FeNi2Au (P4/nmm) | r2SCAN meta-GGA | volume 13 Å³ per atom